Simulation summary

According to HSE06, a neutral Al-on-Y antisite (next to 16 Al) in Y2CuAl7 (space group P4mm) (30-atom cell) has an electronic density of states near the Fermi level (within about 0.4 eV) of 0.287 states/eV per atom.

According to PBEsol, Ti$_{V}$ in bcc vanadium (x_Ti = 12.5%) has an electronic density of states near the Fermi level (within about 0.4 eV) of 1.701 states/eV per atom.

According to r2SCAN+SOC, Sc$_6$Sb$_2$As$_3$Te (space group No. 12) has an electronic density of states near the Fermi level (within about 0.4 eV) of 0.279 states/eV per atom.

At the PBEsol level, a neutral Pd vacancy in Ir2PdZn4 (space group I4/mmm) (28-atom cell) shows an electronic density of states near the Fermi level (within about 0.4 eV) of 0.300 states/eV per atom.

According to HISS, V$_{Al}^{×}$ in Ti$_2$ZnAl (space group No. 123) (32-atom host supercell) has an electronic density of states near the Fermi level (within about 0.4 eV) of 0.635 states/eV per atom.

At the N12 level, Lu$_2$Cu$_2$O$_5$ (space group No. 12) shows an electronic density of states near the Fermi level (within about 0.4 eV) of 0.241 states/eV per atom.

At the PBEsol level, Au$_3$Ag$_3$In$_2$ (space group No. 156) shows an electronic density of states near the Fermi level (within about 0.4 eV) of 0.328 states/eV per atom.

At the LDA level, Ca$_2$La$_2$Ag$_8$Si$_7$Ge (space group No. 74) (far configuration) shows an electronic density of states near the Fermi level (within about 0.4 eV) of 0.268 states/eV per atom.

At the r²SCAN level, Pd$_{Al}$ (6-fold site) in delta-Al$_3$Ni$_2$ (1 out of 18) shows an electronic density of states near the Fermi level (within about 0.4 eV) of 0.356 states/eV per atom.

At the optB88-vdW level, Hf$_{Zr}$ in ZrTa$_3$C$_4$ (space group No. 47) (1 out of 4) shows an electronic density of states near the Fermi level (within about 0.4 eV) of 0.319 states/eV per atom.

At the r²SCAN level, ScRhNi2B (space group P4/mmm) shows an electronic density of states near the Fermi level (within about 0.4 eV) of 0.598 states/eV per atom.

According to rev-vdW-DF2, IrNiSi$_4$ (space group No. 166) has an electronic density of states near the Fermi level (within about 0.4 eV) of 0.256 states/eV per atom.

According to r²SCAN, W$_{Sc}$ in Sc$_2$NbSi$_2$ (space group No. 127) (1 out of 12) has an electronic density of states near the Fermi level (within about 0.4 eV) of 0.681 states/eV per atom.

According to vdW-DF-C09, Mg$_3$Sc$_2$Co$_2$ (space group No. 10) has an electronic density of states near the Fermi level (within about 0.4 eV) of 0.795 states/eV per atom.

According to PBEsol, Sn$_{Si}$ in Zr$_3$GeSi (space group No. 12) (1 out of 6) has an electronic density of states near the Fermi level (within about 0.4 eV) of 0.702 states/eV per atom.

At the r2SCAN-L level, Ce$_{Y}$ in tetragonal yttrium disilicide (1 out of 10) shows an electronic density of states near the Fermi level (within about 0.4 eV) of 0.617 states/eV per atom.